Computed values

With optPBE-vdW, we obtain for TaMnFeSn intermetallic in No. 216 a Poisson's ratio (Hill average) of 0.270, a longitudinal speed of sound in a polycrystal of 5.484 km/s, a transverse speed of sound in a polycrystal of 3.077 km/s and an elastic Debye temperature of 417.5 K.

With DFT (PBEsol), we obtain for Sn6SiO8 in F-43m a Poisson's ratio (Hill average) of 0.285, a longitudinal speed of sound in a polycrystal of 3.657 km/s, a transverse speed of sound in a polycrystal of 2.005 km/s and an elastic Debye temperature of 253.2 K.

Calculations on BaMg$_{4}$La intermetallic in No. 216 with HSE06 hybrid DFT yield a Poisson's ratio (Hill average) of 0.259, a longitudinal speed of sound in a polycrystal of 3.912 km/s, a transverse speed of sound in a polycrystal of 2.231 km/s and an elastic Debye temperature of 234.7 K.

With DFT (PBEsol), we obtain for RuCu$_{2}$ intermetallic in No. 71 a Poisson's ratio (Hill average) of 0.361, a longitudinal speed of sound in a polycrystal of 5.396 km/s, a transverse speed of sound in a polycrystal of 2.515 km/s and an elastic Debye temperature of 366.5 K.

Calculations on ZrAg2In in P2/m with r2SCAN meta-GGA (remark: doubtful) yield a Poisson's ratio (Hill average) of 0.372, a longitudinal speed of sound in a polycrystal of 3.850 km/s, a transverse speed of sound in a polycrystal of 1.740 km/s and an elastic Debye temperature of 214.3 K.

With BLYP, we obtain for Ba$_{3}$GeO$_{5}$ in No. 215 a Poisson's ratio (Hill average) of 0.351, a longitudinal speed of sound in a polycrystal of 4.288 km/s, a transverse speed of sound in a polycrystal of 2.054 km/s and an elastic Debye temperature of 251.7 K.

Calculations on NbNi in P21/m with DFT (PBEsol) yield a Poisson's ratio (Hill average) of 0.347, a longitudinal speed of sound in a polycrystal of 5.785 km/s, a transverse speed of sound in a polycrystal of 2.798 km/s and an elastic Debye temperature of 390.1 K.

Calculations on TiOs$_{2}$Sn intermetallic in No. 225 with HSEsol yield a Poisson's ratio (Hill average) of 0.268, a longitudinal speed of sound in a polycrystal of 5.685 km/s, a transverse speed of sound in a polycrystal of 3.198 km/s and an elastic Debye temperature of 428.9 K.

Calculations on zinc-blende SiGe in No. 216 (at 1.5 GPa) with r2SCAN meta-GGA yield a Poisson's ratio (Hill average) of 0.212, a longitudinal speed of sound in a polycrystal of 6.689 km/s, a transverse speed of sound in a polycrystal of 4.045 km/s and an elastic Debye temperature of 483.0 K.

Calculations on magnesium hafnium nitride (MgHf$_{3}$N) in No. 221 with DFT-LDA yield a Poisson's ratio (Hill average) of 0.288, a longitudinal speed of sound in a polycrystal of 4.805 km/s, a transverse speed of sound in a polycrystal of 2.621 km/s and an elastic Debye temperature of 339.4 K.

Calculations on HgYAuGa intermetallic in No. 216 with HSE06 hybrid DFT yield a Poisson's ratio (Hill average) of 0.404, a longitudinal speed of sound in a polycrystal of 3.061 km/s, a transverse speed of sound in a polycrystal of 1.228 km/s and an elastic Debye temperature of 150.8 K.

Calculations on NbWAsP in Imm2 with DFT (PBEsol) yield a Poisson's ratio (Hill average) of 0.271, a longitudinal speed of sound in a polycrystal of 5.997 km/s, a transverse speed of sound in a polycrystal of 3.359 km/s and an elastic Debye temperature of 444.7 K.

With DFT (PBEsol), we obtain for K2YO6I in Fm-3m a Poisson's ratio (Hill average) of 0.239, a longitudinal speed of sound in a polycrystal of 7.035 km/s, a transverse speed of sound in a polycrystal of 4.119 km/s and an elastic Debye temperature of 566.2 K.

With rev-vdW-DF2, we obtain for TiNbAl4 in F-43m a Poisson's ratio (Hill average) of 0.204, a longitudinal speed of sound in a polycrystal of 7.583 km/s, a transverse speed of sound in a polycrystal of 4.624 km/s and an elastic Debye temperature of 605.6 K.

Calculations on LiScAuTl in F-43m with DFT (PBEsol) yield a Poisson's ratio (Hill average) of 0.296, a longitudinal speed of sound in a polycrystal of 3.708 km/s, a transverse speed of sound in a polycrystal of 1.995 km/s and an elastic Debye temperature of 252.9 K.

With vdW-DF2, we obtain for HfAg3S4 in P-43m a Poisson's ratio (Hill average) of 0.353, a longitudinal speed of sound in a polycrystal of 2.628 km/s, a transverse speed of sound in a polycrystal of 1.254 km/s and an elastic Debye temperature of 131.9 K.

With HSE06 hybrid DFT, we obtain for W3Cr in Fm-3m a Poisson's ratio (Hill average) of 0.279, a longitudinal speed of sound in a polycrystal of 5.572 km/s, a transverse speed of sound in a polycrystal of 3.087 km/s and an elastic Debye temperature of 417.1 K.

With vdW-DF, we obtain for MoNi$_{2}$ intermetallic in No. 227 a Poisson's ratio (Hill average) of 0.301, a longitudinal speed of sound in a polycrystal of 5.956 km/s, a transverse speed of sound in a polycrystal of 3.177 km/s and an elastic Debye temperature of 452.8 K.

Calculations on calcium copper silicide (Ca$_{2}$CuSi) in No. 38 with DFT (PBEsol) yield a Poisson's ratio (Hill average) of 0.274, a longitudinal speed of sound in a polycrystal of 5.151 km/s, a transverse speed of sound in a polycrystal of 2.874 km/s and an elastic Debye temperature of 332.8 K.

Calculations on WIr7 in Fm-3m with HSE06 hybrid DFT yield a Poisson's ratio (Hill average) of 0.223, a longitudinal speed of sound in a polycrystal of 5.802 km/s, a transverse speed of sound in a polycrystal of 3.465 km/s and an elastic Debye temperature of 472.2 K.

Calculations on AuSnIn$_{2}$ intermetallic in No. 6 with DFT (PBEsol) yield a Poisson's ratio (Hill average) of 0.400, a longitudinal speed of sound in a polycrystal of 2.877 km/s, a transverse speed of sound in a polycrystal of 1.174 km/s and an elastic Debye temperature of 136.7 K.

Calculations on AgF₆Fr₂Ga in Fm3̄m, #225 with HSE03 yield a Poisson's ratio (Hill average) of 0.414.

With DFT (PBEsol), we obtain for TiRh$_{7}$ intermetallic in No. 225 a Poisson's ratio (Hill average) of 0.253, a longitudinal speed of sound in a polycrystal of 6.523 km/s, a transverse speed of sound in a polycrystal of 3.752 km/s and an elastic Debye temperature of 519.9 K.

Calculations on Cu3ZnO4 in P-43m with MACE-MPA-0 (machine-learned potential) yield a Poisson's ratio (Hill average) of 0.452.